Compound & Space group & Case & Method & Remark & Result \\
\hline
Ba$_{2}$Ag$_{2}$Sn(010) & C2/c & 9.4 Å thick & PBEsol & - & surface energy per unit area 0.72 J/m² \\
Ba$_{2}$CuGe$_{2}$O$_{7}$ & P$\bar{4}$2$_{1}$m & - & r2SCAN & - & maximum atom-resolved spin moment 0.684 μB \\
LiYS$_{2}$(001) & I4$_{1}$/amd & 11.0 Å thick & PBEsol & - & CBM depth below vacuum 3.33 eV \\
ordered AgSn$_{0.5}$Ge$_{0.5}$Te$_{2}$ & Fmm2 & - & HSE06 & - & electronic density of states near the Fermi level (within about 0.4 eV) 0.059 states/eV per atom \\
Rb$_{2}$PdP$_{2}$(100) & Cmcm & 6.5 Å thick & HSEsol & doubtful: it includes the strain energy of another functional's geometry & surface energy per unit area 0.20 J/m² \\
La3GeN & P4/mbm & - & r2SCAN & - & a-axis lattice constant 7.022 angstrom; c 5.143 angstrom; theoretical density 6.593 g/cm³; ⟨d$_{NN}$⟩ 2.683 angstrom; minimum atomic pair distance r$_{min}$ 2.532 angstrom \\
MgLaSn & P4/nmm & - & PBEsol & - & frequency of the lowest Γ-point optical mode (negative values denote imaginary frequencies) 59.90 cm⁻¹ \\
CoCrFeO4 & Imma & Pb substituting for Fe, 1 in 4 & r2SCAN & not the ground state & substitution energy 1.79 eV \\
rock-salt PbSe & Fm$\bar{3}$m & Lu atom occupying a Pb lattice site, 25% Lu-doped & r2SCAN & - & a-axis lattice constant 6.072 angstrom; average distance from the impurity site to the 6 nearest atoms 3.036 angstrom; ΔV$_{atom}$/V$_{atom}$ -5.061 % \\
Cd$_{2}$ZnWO$_{6}$(010) & P2$_{1}$/c & 11.0 Å thick & HSE06 & - & VBM depth below vacuum 7.61 eV \\
MgCd6ZnSe8 & P-42m & neutral Cd vacancy (site 1 of 3), 32-atom cell & HSE06 & - & theoretical widest gap in the density of states around E$_{F}$ 1.795 eV; theoretical ε(lowest unoccupied) − ε(highest occupied) 0.000 eV \\
V5Mo4Rh & P4/mmm & (110) surface, 8.6 Å film & HSE06 & - & theoretical bandgap energy 0.00 eV \\